MACE-MPA-0 (machine-learned potential) predicts that Co₃Ag₃Ga₂ in Pmmm, no. 47 has a bulk modulus of 92 GPa. MACE-MPA-0 (machine-learned potential) gives IrNi3Ge2Si2 in Pm a bulk modulus of 161 GPa. SevenNet-l3i5 (machine-learned potential) predicts that Cd₂SeTe in P-4m2, no. 115 has a bulk modulus of 37 GPa. SevenNet-l3i5 (machine-learned potential) gives Ti4CoAl7 in Imm2 a bulk modulus of 121 GPa. DFT-PBE gives ZnSiO3 in R32 a bulk modulus of 210 GPa. When ZnSiO3 (high-pressure P21/c clinopyroxene) is measured, the bulk modulus is 68 GPa (high-pressure phase, K0 referred to zero pressure). MACE-MPA-0 (machine-learned potential) predicts that CSi₃ in P-4m2, no. 115 (remark: doubtful: it relaxed to a cell whose proportions differ from the given one's by over 8%) has a bulk modulus of 110 GPa. MACE-MPA-0 (machine-learned potential) gives Fe2CuAl in Pmmm a bulk modulus of 143 GPa. PET-OMat-S (machine-learned potential) predicts that B3PAsSb in Cm has a bulk modulus of 123 GPa. DFT-PBEsol predicts that LiNiO₂ in P4/mmm, no. 123 has a bulk modulus of 193 GPa. SevenNet-0+D3(BJ) (machine-learned potential) gives Sc₂GaAlO₆ in Cm, no. 8 a bulk modulus of 160 GPa. MACE-MPA-0 (machine-learned potential) gives MnCuAg₂ in P4/mmm, no. 123 (remark: not the ground state) a bulk modulus of 97 GPa. GFN1-xTB (tight binding) predicts that PdNi₃Si₄ in Pm, no. 6 (remark: doubtful: it relaxed to a cell whose proportions differ from the given one's by over 8%) has a bulk modulus of 100 GPa. PBE+D3(BJ) predicts that TlGaS₂ in P-6m2, no. 187 has a bulk modulus of 30 GPa. PBE+D3(BJ) predicts that zinc-blende CdTe has a bulk modulus of 41 GPa. In experiments on CdTe (F-43m), the bulk modulus is 43.7 GPa. DFT-PBE gives orthorhombic PtSi in Pnma a bulk modulus of 174 GPa. DFT-PBEsol gives YMnGa in P4/nmm, no. 129 a bulk modulus of 86 GPa. PET-OMat-S (machine-learned potential) gives VWN₂ in P6₃/mmc, no. 194 a bulk modulus of 362 GPa. DFT (LDA) gives InAl₂NP₂ in I-4m2, no. 119 a bulk modulus of 101 GPa. DFT-PBEsol gives B₃NPAs in P3m1, no. 156 a bulk modulus of 182 GPa. PET-OMAD-S+D3(BJ) (machine-learned potential) predicts that HfSiC₂ in R3m, no. 160 has a bulk modulus of 172 GPa. PET-MAD-S 1.6 (machine-learned potential) predicts that AlB6N4As3 in Cm (remark: doubtful: it relaxed to a cell whose proportions differ from the given one's by over 8%) has a bulk modulus of 112 GPa. Stillinger-Weber (force field) predicts that Hg2Zn6S7Se in P3m1 has a bulk modulus of 83 GPa. PET-OMat-S (machine-learned potential) gives YNi₂P₂C in I4/mmm, no. 139 a bulk modulus of 161 GPa. SevenNet-l3i5+D3(BJ) (machine-learned potential) predicts that SbSc₃O₆ in R3, no. 146 has a bulk modulus of 121 GPa.